According to r2SCAN ΔSCF on r2SCAN+rVV10 geometries, a surface Si atom (bonded to 3 Si, and to B of the adsorbate; 0.1 Å below the adsorbate-free surface's top heavy atom) beside intact adsorbed BMe3 on clean Si(100)-p(2×2) surface with asymmetric dimers (coverage 0.85 per nm²) (remark: its lab check passed, but had no case like this; at best metastable, as a reacted form is lower) has an E$_{B}$(Si 2p3/2) (adsorbate-free surface E$_{vac}$ = 0, calibrated to one experimental line) of 103.79 eV, a Si 2p3/2 chemical shift referenced to the substrate's own Si 2p3/2 line of -0.45 eV, an initial-state Si 2p3/2 chemical shift referenced to the substrate signal of -0.48 eV and a core-hole screening contribution to the Si 2p3/2 BE shift relative to the substrate signal of 0.03 eV.